DFT results

hydroxylated bixbyite-phase In2O3(111) with 3.4 × 10¹⁴ bridging OH per cm², band of the Hf-O stretch of O bonded to Hf and three In (mixed with the symmetric In-O stretch of O bonded to Hf and three In; one mode per cell) at the reacting site after the step O-H* + HfCl4 → O-HfCl3* + HCl, 1.8 nm² cell by PBEsol (remark: such values missed their lab check in r2SCAN+rVV10; the product may have lower forms) => harmonic wavenumber 673 cm-1
F diffusion along the fcc Al Σ3[1-10](111) STGB by RPBE (remark: the same calculation in r2SCAN missed its lab check) => activation energy including any defect formation (along [1-10]) 0.69 eV, activation energy including any defect formation (along [11-2]) 0.69 eV, activation energy in the easiest direction minus the bulk's -0.02 eV, activation energy in the easiest direction minus the bulk's, plus the segregation energy -0.09 eV
KNbO3 (perovskite), (110) film at +2% biaxial strain, space group Cm by HSE06 on r2SCAN+rVV10 geometries (remark: not checked against measurements; functionals give different space groups; one mode may be slightly unstable) => computed band gap 3.61 eV
bare Rh(111) slab, C atom (bonded to 3 H and N; one of 3 alike) of intact adsorbed AlH3(NMe3), coverage 1.01 per nm² by r2SCAN ΔSCF on r2SCAN+rVV10 geometries (remark: its lab check passed, but had no case like this; partly dissociated, with a bond stretched by over 18%; the hole is probably overscreened in this small cell; a charge-transfer final state, so the main line may lie higher) => core-level C 1s binding energy (from the Fermi level, calibrated to one measured line) 287.61 eV
bare GaN (10-10) substrate, C atom (in CH3; bonded to 3 H, and to Ga of the surface; one of 2 alike) of reacted GaMe3 (split into CH3Ga (on Ga and N) and 2 × CH3 (on Ga)), coverage 1.01 per nm² by PBEsol ΔSCF on r2SCAN+rVV10 geometries (remark: its lab check passed, but had no case like this; other products may be lower) => core-level C 1s binding energy (from the vacuum level of the adsorbate-free surface, calibrated to one measured line) 288.50 eV
hexagonal BN, B_N-Va_N complex, at the measured lattice, charge 0, spin 1/2, about Cs symmetry, nucleus: N with 3 B at 1.39 to 1.44 Å, 2.51 Å from the atom with the most spin by r2SCAN on HSE06 geometries (remark: in a test radical the isotropic part was over 25% off the all-electron value) => isotropic ¹⁴N hyperfine coupling a 1.69 MHz, axial ¹⁴N hyperfine coupling b (A∥ = a + 2b) 2.21 MHz
Ge(OH)3-OSiH3 + H2O (aqueous Ge–O cleavage, SiGe oxide cluster model), 6 further explicit waters, in pure water, associative path by ωB97M-V/SMD//B3LYP-D4 (remark: this method missed its lab check) => Gibbs energy barrier at 25 °C (largest rise from the reactants or any minimum reached first) 44.0 kJ/mol, log10 of the Eyring rate per bond in s⁻¹ (25 °C, in pure water) 5.1
InN (0001) growth surface, 2×2, with N adatoms and H surface coverage, reaction GaH(g) → GaH* (adsorption of a growth species), 1.30 nm² cell by HSE06-D3(BJ)//r2SCAN+rVV10 (remark: not checked against measurements; a bond of the slab itself opens) => adsorption energy (negative if bound) -2.75 eV
aqueous species Mn(H2PO4)(H2O)5²⁺, octahedral, quintet, ligand bound by 1 phosphoryl O, protonated at phosphoryl O ×2; ligand, in any protonation state: phosphate by ωB97M-V/SMD//B3LYP-D4 with 12 explicit outer waters => total intrinsic atomic orbital charge on the outer waters 0.83 e
GaAlAs2 (P-4m2) with Se on 3.12% of the As sites (6.8×10²⁰ cm⁻³), ordered alloy, periodic array of neutral dopants, at the undoped r2SCAN lattice, no spin-orbit coupling by TASK on r2SCAN geometries (remark: the same calculation in HSE06 missed its lab check; the sampled k-points may miss some valleys) => optical effective mass (undoped host with as many electrons in jellium) 0.337 m_e, unscreened plasma energy (undoped host with as many electrons in jellium) 1.67 eV
alpha-Al2O3 in R-3c, No. 167, Pt_Al, charge 0, spin 1/2, about C1 symmetry by HSE06 => net spin on all the Al atoms 0.00 electrons, net spin on all the O atoms 0.38 electrons, net spin on all the Pt atoms 0.62 electrons
monoclinic Ga2O3, Cd_Ga, on the Ga site with 6 O neighbours at a mean 2.00 Å, net spin 2 μB at charge +1 and 1 μB at charge 0 by r2SCAN (remark: the host also self-traps holes; from an extrapolated curve; such barriers missed their lab check, and real ones can be far lower) => Marcus capture barrier (hole capture at charge 0) 0.10 eV
α-cristobalite SiO2(101) with 4.9 single silanols per nm², band of the O-H stretch of OH bonded to Hf (the 3rd highest in wavenumber of 3 such; one mode per cell) at the reacting site before the step Hf-O-H* + SiMe3(NMe2) → Hf-O-SiMe3* + HNMe2 (earlier: HfCl4 binds at O-H and loses Cl as HCl, then H2O replaces the grafted group's Cl with OH, releasing HCl (three times)), 1.6 nm² cell by rev-vdW-DF2 (remark: not checked against measurements) => infrared intensity (per cell, field normal to the surface) 20 km/mol
gaseous Se(OiPr)2⁺, doublet, cation of: diisopropoxoselenium by ωB97X-D3(BJ) => Hirshfeld charge on the Se atom 0.64 e, Hirshfeld charge on each isopropoxo ligand 0.18 e, Hirshfeld spin population on the Se atom 0.63, lowest Hirshfeld spin population on one isopropoxo ligand 0.17, highest Hirshfeld spin population on one isopropoxo ligand 0.19
monoclinic ZrO2, Hf_Zr-H_i complex, charge -1, atom: Zr with 1 H at 2.00 Å and 7 O at 2.07 to 2.36 Å, 2.0 Å from the defect by HSE06 ΔSCF on r2SCAN geometries (remark: such values missed their lab check, which had only other elements) => core-level Zr 3d binding-energy shift (relative to the perfect crystal) -0.59 eV
rhombohedral perovskite LaAlO3, Hf_Al-H_i complex, in its lowest form at each charge by DD-r2SCAN (remark: rough, as the host's stress is far from linear; not checked against measurements) => relaxation volume (charge 0) 20.3 Å³, slope of the formation energy with tensile biaxial strain in the (001) plane (charge 0) -442 meV/%, slope of the formation energy with tensile strain under uniaxial stress along [100] (charge 0, minimum over orientations) -261 meV/%, slope of the formation energy with tensile strain under uniaxial stress along [100] (charge 0, maximum over orientations) -14 meV/%
hydroxylated m-HfO2(001) with 7.6 bridging OH per nm², reaction O-Zr(NMe2)3* + H2O → O-Zr(NMe2)2(OH)* + HNMe2 (co-reactant's ligand exchange; following O-H* + Zr(NMe2)4 → O-Zr(NMe2)3* + HNMe2; the grafted Zr is bonded to two O and one OH of the surface), 1.06 nm² cell by r2SCAN+rVV10 (remark: not checked against measurements) => adsorption energy before reaction (negative if bound) -1.08 eV, reaction energy (from the separated reactants to the separated products) -0.48 eV, reaction energy (from the separated reactants to the separated products, at the best site found) -1.01 eV, reaction energy (from the separated reactants to the adsorbed products, before desorption) -1.57 eV, desorption energy of the gaseous product 1.09 eV
the aqueous oxidation of the Ge-H bond of GeH2(GeH3)-H (a cluster model of germanium) by H2O2 with HF, 3 further explicit waters, etchant at 1 mol/L, its parts already together, one-step oxidation by ωB97M-V/C-PCM//B3LYP-D4 (remark: this method missed its lab check) => Gibbs energy of the reactant complex relative to the separated reactants (25 °C) 39.1 kJ/mol, Gibbs energy of the product complex relative to the separated reactants (25 °C) -329.2 kJ/mol
gas-phase reaction SiMe3(NMe2) + HF → SiMe3F + HNMe2 by transition-state theory on ωB97M-V//PBE0-D3(BJ) (remark: not checked against measurements; the barrier from the reactants' complex may be much higher) => log10 of the rate per molecule in s⁻¹ under 100 Pa of the co-reactant (200 °C) 0.7, log10 of the rate per molecule in s⁻¹ under 100 Pa of the co-reactant (300 °C) 0.9, log10 of the rate per molecule in s⁻¹ under 100 Pa of the co-reactant (400 °C) 1.0
bimolecular surface reaction of Al(CH3)3F and WOF3 adsorbates to Al(CH3)2F and WO(CH3)F3 adsorbates on the (110) face of tungsten by harmonic transition-state theory on RPBE//rev-vdW-DF2 (remark: a bond is so stretched that an adsorbate may be little more than its pieces; a lower path, on which other bonds change too, may exist; further bonds break past the saddle) => log10 of the backward rate constant in s⁻¹ (300 °C, per site at unit coverages) -0.6
the reaction Ir(MeCp)(cod)* + O* → Ir(cod)* + cyclo[C(CH3)CH(O)CHCHCH]* on Ir(100), cod: 1,5-cyclooctadiene by harmonic transition-state theory on r2SCAN+rVV10//rev-vdW-DF2 (remark: the same calculation in rev-vdW-DF2 missed its lab check on barriers; the path may rise further; only an estimate, as no saddle converged) => log10 of the forward rate constant in s⁻¹ (200 °C, per site at unit coverages) 13.0, log10 of the forward rate constant in s⁻¹ (300 °C, per site at unit coverages) 13.1, log10 of the forward rate constant in s⁻¹ (400 °C, per site at unit coverages) 13.1, log10 of the backward rate constant in s⁻¹ (300 °C, per site at unit coverages) -17.2
0.25 ML O(hcp)/Ru(0001)-(2×2), C atom (bonded to 2 H, C and Si) of intact adsorbed Si(nPr)(OMe)3, coverage 0.57 per nm² by r2SCAN on r2SCAN+rVV10 geometries => Bader charge of C (ground state) -0.76 e, Bader charge of C (with the core hole, counting its charge) -1.42 e, adsorbate's gain of Bader electrons with the core hole (which overstates the charge transfer) 0.24
bare tetragonal SrTiO3(001), SrO-ended, ordered monolayer of C6H6O (R-OH → RO* + H*, R = phenyl, H* on a surface anion) by rev-vdW-DF2 (remark: this kind of calculation missed its lab check) => packing density with the lowest energy per molecule (out of 2.2, 3.3 and 4.95) 2.20 molecules/nm²
solid Pd(C12H28NP2Te2)2 (C12H28NP2Te2 has SMILES CC(C)P(=[Te])(N=P([Te-])(C(C)C)C(C)C)C(C)C), molecular crystal, space group P-1, 1 formula unit per primitive cell by rev-vdW-DF2 (remark: this method missed its lab check on differences between like compounds; probably too high, as the crystal has no thermal expansion or disorder; a very soft mode may overstate the entropy and pressure) => sublimation entropy at 298 K and 1 bar 291 J/(mol K)